First-principles data

Calculations on Y on Si's site in alpha-Si3N4 [P31c] (on the 6c site with 4 N neighbours at a mean 1.74 Å) with r2SCAN yield a Bader charge on Y for defect charge state q = -3 of 2.02 e. Calculations on a top Y atom (originally bonded to 8 F) carrying 3 Br (the surface has 3 F fewer) on (010) YF3 (periodic surface cell, 1.66 nm² in area) with r²SCAN+rVV10 yield a Bader charge of the Y atom of 2.34 e, a Q_Bader(ligands, total) of -2.13 e, an Y atom outward displacement of 0.01 angstrom, a minimum Y-surface bond length of 2.25 angstrom and a number of remaining Y–surface bonds of 6.